Calculated properties

Task: estimate the r2SCAN result for Pd3ZnB [Cmmm, orthorhombic].
Answer: reflectance at 450 nm 50 %, reflectance at 550 nm 56 %, reflectance at 633 nm 54 % and reflectance at 650 nm 54 %

Task: estimate the r2SCAN result for Y6Pt2Zn [Immm, orthorhombic].
Answer: reflectance at 450 nm 52 %, reflectance at 550 nm 53 %, reflectance at 633 nm 55 % and reflectance at 650 nm 55 %

Task: estimate the r2SCAN result for ordered Hf0.25Ti0.75Mn [P4/mmm, tetragonal].
Answer: reflectance at 450 nm 40 %, reflectance at 550 nm 38 %, reflectance at 633 nm 39 % and reflectance at 650 nm 39 %

Task: estimate the r2SCAN result for SrAg2GaGe [I4mm, tetragonal].
Answer: reflectance at 450 nm 44 %, reflectance at 550 nm 54 %, reflectance at 633 nm 53 % and reflectance at 650 nm 54 %

Q: What does r2SCAN give for Sc6GaP2S3 [C2/m]?
A: The reflectance at 450 nm is 32 %, the reflectance at 550 nm is 37 %, the reflectance at 633 nm is 39 % and the reflectance at 650 nm is 40 %.

Q: What does r2SCAN give for Sc6GeP2Se3 [C2/m, monoclinic]?
A: The reflectance at 450 nm is 32 %, the reflectance at 550 nm is 35 %, the reflectance at 633 nm is 36 % and the reflectance at 650 nm is 37 %.

Task: estimate the r2SCAN result for CuInAl [P4/nmm, tetragonal].
Answer: reflectance at 450 nm 76 %, reflectance at 550 nm 61 %, reflectance at 633 nm 48 % and reflectance at 650 nm 47 %

Q: What does r2SCAN+rVV10 give for La4GaTeSe2 [P2/m, monoclinic]?
A: The reflectance at 450 nm is 22 %, the reflectance at 550 nm is 29 %, the reflectance at 633 nm is 33 % and the reflectance at 650 nm is 35 %.

Task: estimate the r2SCAN result for CaPd5P [P4/mmm, tetragonal].
Answer: reflectance at 450 nm 49 %, reflectance at 550 nm 58 %, reflectance at 633 nm 55 % and reflectance at 650 nm 55 %

Q: What does r2SCAN give for Ag7Au2In2Sn [Imm2, orthorhombic]?
A: The reflectance at 450 nm is 62 %, the reflectance at 550 nm is 63 %, the reflectance at 633 nm is 71 % and the reflectance at 650 nm is 73 %.

Q: What does r2SCAN give for TbMgSn [I4/mmm]?
A: The reflectance at 450 nm is 43 %, the reflectance at 550 nm is 45 %, the reflectance at 633 nm is 45 % and the reflectance at 650 nm is 44 %.

Q: What does r2SCAN+rVV10 give for Na3Tl2TaSe6 [C2/m]?
A: The reflectance at 450 nm is 23 %, the reflectance at 550 nm is 26 %, the reflectance at 633 nm is 33 % and the reflectance at 650 nm is 35 %.

Q: What does r2SCAN give for SrNi4C2 [Cmmm, orthorhombic]?
A: The reflectance at 450 nm is 49 %, the reflectance at 550 nm is 45 %, the reflectance at 633 nm is 45 % and the reflectance at 650 nm is 46 %.

Task: estimate the r2SCAN result for BaCoZn2Ga [P4/mmm, tetragonal].
Answer: reflectance at 450 nm 52 %, reflectance at 550 nm 51 %, reflectance at 633 nm 50 % and reflectance at 650 nm 50 %

Task: estimate the r2SCAN result for Li3Si9B36C [R3m, rhombohedral].
Answer: reflectance at 450 nm 21 %, reflectance at 550 nm 16 %, reflectance at 633 nm 16 % and reflectance at 650 nm 15 %

Q: What does r2SCAN give for KNi2P2 [C2/m, monoclinic]?
A: The reflectance at 450 nm is 40 %, the reflectance at 550 nm is 46 %, the reflectance at 633 nm is 50 % and the reflectance at 650 nm is 50 %.

Q: What does r2SCAN give for Ba2PdCu3Sn4 [P-4m2]?
A: The reflectance at 450 nm is 40 %, the reflectance at 550 nm is 46 %, the reflectance at 633 nm is 62 % and the reflectance at 650 nm is 64 %.

Q: What does r2SCAN give for Y2Cu4GaSi3 [P-4m2, tetragonal]?
A: The reflectance at 450 nm is 51 %, the reflectance at 550 nm is 50 %, the reflectance at 633 nm is 47 % and the reflectance at 650 nm is 47 %.

Q: What does r2SCAN give for Sc5TiRu6 [Cmmm, orthorhombic]?
A: The reflectance at 450 nm is 47 %, the reflectance at 550 nm is 46 %, the reflectance at 633 nm is 41 % and the reflectance at 650 nm is 39 %.

Q: What does r2SCAN give for C14 Laves phase YbMg2?
A: The reflectance at 450 nm is 65 %, the reflectance at 550 nm is 72 %, the reflectance at 633 nm is 84 % and the reflectance at 650 nm is 85 %.

Q: What does r2SCAN give for BaAu4Ge12 [Im-3, cubic]?
A: The reflectance at 450 nm is 59 %, the reflectance at 550 nm is 61 %, the reflectance at 633 nm is 62 % and the reflectance at 650 nm is 62 %.

Task: estimate the r2SCAN result for Ti3NbC2As2 [P3m1].
Answer: reflectance at 450 nm 46 %, reflectance at 550 nm 46 %, reflectance at 633 nm 48 % and reflectance at 650 nm 49 %

Q: What does r2SCAN give for Cr2CoB2 [Immm]?
A: The reflectance at 450 nm is 52 %, the reflectance at 550 nm is 60 %, the reflectance at 633 nm is 61 % and the reflectance at 650 nm is 61 %.

Q: What does r2SCAN give for Ta5Nb [Cmmm, orthorhombic]?
A: The reflectance at 450 nm is 43 %, the reflectance at 550 nm is 37 %, the reflectance at 633 nm is 52 % and the reflectance at 650 nm is 58 %.

Task: estimate the r2SCAN+rVV10 result for CdBiSb [C2, monoclinic].
Answer: reflectance at 450 nm 67 %, reflectance at 550 nm 68 %, reflectance at 633 nm 67 % and reflectance at 650 nm 66 %

Task: estimate the r2SCAN result for Y4NiPd3 [Pm, monoclinic].
Answer: reflectance at 450 nm 47 %, reflectance at 550 nm 52 %, reflectance at 633 nm 53 % and reflectance at 650 nm 54 %

Task: estimate the r2SCAN result for Y2Pd3AgGa4 [P-4m2, tetragonal].
Answer: reflectance at 450 nm 47 %, reflectance at 550 nm 58 %, reflectance at 633 nm 67 % and reflectance at 650 nm 69 %

Q: What does r2SCAN give for MgZn2-type SmRe2?
A: The reflectance at 450 nm is 56 %, the reflectance at 550 nm is 62 %, the reflectance at 633 nm is 63 % and the reflectance at 650 nm is 63 %.

Task: estimate the r2SCAN result for ordered Sn0.5Ge0.5 [F-43m, cubic].
Answer: reflectance at 450 nm 44 %, reflectance at 550 nm 41 %, reflectance at 633 nm 45 % and reflectance at 650 nm 46 %

Task: estimate the r2SCAN result for Ru4Rh5 [I4/mmm].
Answer: reflectance at 450 nm 77 %, reflectance at 550 nm 81 %, reflectance at 633 nm 80 % and reflectance at 650 nm 80 %

Q: What does r2SCAN give for BaSrPdAu [Amm2, orthorhombic]?
A: The reflectance at 450 nm is 46 %, the reflectance at 550 nm is 41 %, the reflectance at 633 nm is 50 % and the reflectance at 650 nm is 52 %.

Q: What does r2SCAN give for SrCaAgAu [F-43m, cubic]?
A: The reflectance at 450 nm is 54 %, the reflectance at 550 nm is 42 %, the reflectance at 633 nm is 37 % and the reflectance at 650 nm is 38 %.